Calculations on an O atom (bonded to 2 In, 1 Ga and 1 Zn; 2.81 Å from the defect) at interstitial H (charge -1; as H on metal; nearest metals Zn at 1.7 Å, In at 1.8 Å, In at 2.7 Å, Zn at 3.3 Å and In at 3.4 Å) in amorphous In-Ga-Zn oxide (In:Ga:Zn = 1:3:6) with HSE06 on r²SCAN geometries (remark: such values missed their lab check; a learned potential made the glass; usually not the lowest form at this charge) yield an oxygen-17 quadrupolar coupling C_Q of -2.11 MHz.

Calculations on an O atom (bonded to 1 In and 2 Ga; 2.72 Å from the defect) at an O vacancy (charge 0; the missing O was bonded to 2 In and 2 Ga; nearest metals Ga at 1.8 Å, In at 1.9 Å, Ga at 2.2 Å, In at 2.7 Å and Ga at 3.3 Å) in amorphous In-Ga oxide (In:Ga = 3:1) with HSE06 on r²SCAN geometries (remark: such values missed their lab check; a learned potential made the glass; it may ionize in a larger cell) yield an oxygen-17 quadrupolar coupling C_Q of 5.00 MHz.

With r²SCAN, we obtain for an O atom (bonded to 2 Ga and 1 Zn at 1.81 to 1.92 Å) in amorphous InGaZnO4 with a low mass density of 5.24 g cm⁻³ (quenched structure 5, no defects) (remark: such values missed their lab check; a learned potential made the glass) an oxygen-17 quadrupolar coupling C_Q of 5.61 MHz and an asymmetry parameter η of the electric field gradient tensor of 0.57.

Calculations on an O atom (bonded to 3 In; to 4 In without the defect; 2.44 Å from the defect) at interstitial H (charge -1; as H on metal; nearest metals In at 1.8 Å, In at 2.5 Å, In at 2.9 Å, In at 3.2 Å and Zn at 3.3 Å) in In-Ga-Zn oxide (amorphous, 2:1:3 metal atomic ratio) with HSE06 on r²SCAN geometries (remark: such values missed their lab check; a learned potential made the glass; usually not the lowest form at this charge) yield an oxygen-17 quadrupolar coupling C_Q of 5.54 MHz.

With HSE06 on r²SCAN geometries, we obtain for an O atom (bonded to 3 In; 2.09 Å from the defect) at interstitial H (charge -1; as a hydroxyl; nearest metals Zn at 2.5 Å, In at 2.6 Å, In at 2.6 Å, In at 3.0 Å and In at 3.3 Å) in In-Ga-Zn oxide (amorphous, 10:1:1 metal atomic ratio) (remark: such values missed their lab check; a learned potential made the glass; it may ionize in a larger cell; metals trap two of the electrons, and in HSE06 such forms are almost never as stable as charge +1) an oxygen-17 quadrupolar coupling C_Q of 3.87 MHz.

Calculations on an O atom (bonded to 3 Zn; 3.76 Å from the defect) at an O vacancy holding two H (charge +2; as one H on metal and a hydroxyl; the missing O was bonded to 1 Ga and 3 Zn; nearest metals Ga at 1.9 Å, Zn at 1.9 Å, Zn at 2.1 Å, Zn at 2.8 Å and Zn at 3.3 Å) in amorphous gallium-zinc oxide (1:2 Ga:Zn) with LAK on r²SCAN geometries (remark: such values missed their lab check; a learned potential made the glass) yield an oxygen-17 quadrupolar coupling C_Q of 3.51 MHz.

Calculations on an O atom (bonded to 3 In and 1 Zn at 2.03 to 2.18 Å) in amorphous indium-zinc oxide (5:1 In:Zn) (quenched structure 2, no defects) with LAK on r²SCAN geometries (remark: such values missed their lab check; a learned potential made the glass) yield an oxygen-17 quadrupolar coupling C_Q of -1.36 MHz.

Calculations on an O atom (bonded to 1 In and 3 Zn at 2.02 to 2.16 Å) in In-Ga-Zn oxide (amorphous, 5:1:6 metal atomic ratio) (quenched structure 4, no defects) with r²SCAN with semicore states (remark: such values missed their lab check; a learned potential made the glass) yield an oxygen-17 quadrupolar coupling C_Q of 3.38 MHz.

With HSE06 on r²SCAN geometries, we obtain for an O atom (bonded to 1 In, 1 Ga and 1 Zn; 2.95 Å from the defect) (the higher in coupling of 2 such) at an O vacancy holding one H (charge +1; as H on metal; the missing O was bonded to 2 In, 1 Ga and 1 Zn; nearest metals Ga at 1.7 Å, In at 2.1 Å, In at 2.6 Å, Zn at 2.6 Å and Ga at 3.7 Å) in In-Ga-Zn oxide (amorphous, 1:3:2 metal atomic ratio) (remark: such values missed their lab check; a learned potential made the glass) an oxygen-17 quadrupolar coupling C_Q of 6.20 MHz.

Calculations on an O atom (bonded to 2 In and 1 Ga; to 3 In and 1 Ga without the defect; 3.51 Å from the defect) at interstitial H (charge +1; as a hydroxyl; nearest metals Ga at 2.3 Å, In at 2.4 Å, Ga at 2.5 Å, Ga at 2.8 Å and In at 3.0 Å) in amorphous In-Ga-Zn oxide (In:Ga:Zn = 2:1:1) with HSE06 on r²SCAN geometries (remark: such values missed their lab check; a learned potential made the glass) yield an oxygen-17 quadrupolar coupling C_Q of -3.76 MHz.

Calculations on an O atom (bonded to 4 In; 3.28 Å from the defect) at an O vacancy (charge +2; the missing O was bonded to 3 In and 1 Ga; nearest metals Ga at 2.1 Å, In at 2.4 Å, In at 2.6 Å, Ga at 3.2 Å and In at 3.3 Å) in amorphous indium-gallium oxide (2:1 In:Ga) with LAK on r²SCAN geometries (remark: such values missed their lab check; a learned potential made the glass) yield an oxygen-17 quadrupolar coupling C_Q of 3.08 MHz.

With LAK on r²SCAN geometries, we obtain for an O atom (bonded to 2 In and 1 Ga; 3.29 Å from the defect) at an O vacancy holding two H (charge +2; as one H on metal and a hydroxyl; the missing O was bonded to 3 In and 1 Ga; nearest metals Ga at 1.7 Å, In at 2.3 Å, In at 2.6 Å, In at 2.9 Å and In at 3.3 Å) in amorphous In-Ga-Zn oxide (In:Ga:Zn = 3:1:1) (remark: such values missed their lab check; a learned potential made the glass) an oxygen-17 quadrupolar coupling C_Q of 5.42 MHz.

With LAK on r²SCAN geometries, we obtain for an O atom (bonded to 2 In and 2 Zn; 3.54 Å from the defect) at an O vacancy (charge 0; the missing O was bonded to 2 In and 2 Zn; nearest metals Zn at 1.6 Å, Zn at 1.7 Å, In at 1.9 Å, In at 2.6 Å and Ga at 3.4 Å) in In-Ga-Zn oxide (amorphous, 2:1:2 metal atomic ratio) (remark: such values missed their lab check; a learned potential made the glass; the sign means little, as η is near 1) an oxygen-17 quadrupolar coupling C_Q of 1.06 MHz.

Calculations on an O atom (bonded to 1 In, 2 Ga and 1 Zn; 2.97 Å from the defect) at an O vacancy holding one H (charge -1; as H on metal; the missing O was bonded to 1 In, 1 Ga and 2 Zn; nearest metals In at 1.4 Å, In at 2.1 Å, In at 2.1 Å, Zn at 3.0 Å and Ga at 3.4 Å) in In-Ga-Zn oxide (amorphous, 4:2:3 metal atomic ratio) with r²SCAN (remark: such values missed their lab check; a learned potential made the glass; metals trap two of the electrons, and in HSE06 such forms are almost never as stable as charge +1) yield an oxygen-17 quadrupolar coupling C_Q of 2.75 MHz and an asymmetry parameter η of the electric field gradient tensor of 0.89.

With HSE06 on r²SCAN geometries, we obtain for an O atom (bonded to 1 In and 3 Zn at 1.91 to 2.12 Å) in amorphous In-Zn oxide (In:Zn = 1:2) (defect-free, quenched sample 2) (remark: such values missed their lab check; a learned potential made the glass) an oxygen-17 quadrupolar coupling C_Q of 2.37 MHz.

Calculations on an O atom (bonded to 1 In, 1 Ga and 1 Zn; 3.78 Å from the defect) at an O vacancy (charge 0; the missing O was bonded to 2 In and 1 Zn; nearest metals In at 1.6 Å, In at 2.3 Å, Ga at 2.8 Å, Zn at 2.9 Å and Ga at 3.4 Å) in In-Ga-Zn oxide (amorphous, 3:2:1 metal atomic ratio) with r²SCAN (remark: such values missed their lab check; a learned potential made the glass) yield an oxygen-17 quadrupolar coupling C_Q of -3.49 MHz and an asymmetry parameter η of the electric field gradient tensor of 0.59.

Calculations on an O atom (bonded to 4 In at 2.15 to 2.55 Å) in In-Ga-Zn oxide (amorphous, 4:1:1 metal atomic ratio) (quenched structure 3, no defects) with r²SCAN with semicore states (remark: such values missed their lab check; a learned potential made the glass; the sign means little, as η is near 1) yield an oxygen-17 quadrupolar coupling C_Q of 1.64 MHz.

Calculations on an O atom (bonded to 4 In; 3.12 Å from the defect) at interstitial H (charge +1; as a hydroxyl; nearest metals In at 2.6 Å, In at 2.6 Å, In at 2.6 Å, In at 3.1 Å and In at 3.5 Å) in amorphous In2O3 with LAK on r²SCAN geometries (remark: such values missed their lab check; a learned potential made the glass) yield an oxygen-17 quadrupolar coupling C_Q of 2.55 MHz.

With LAK on r²SCAN geometries, we obtain for an O atom (bonded to 3 In and 1 Zn; 3.40 Å from the defect) at interstitial H (charge +1; as a hydroxyl; nearest metals In at 2.5 Å, In at 2.7 Å, Zn at 2.8 Å, In at 2.9 Å and In at 3.0 Å) in In-Ga-Zn oxide (amorphous, 5:1:3 metal atomic ratio) (remark: such values missed their lab check; a learned potential made the glass) an oxygen-17 quadrupolar coupling C_Q of 1.34 MHz.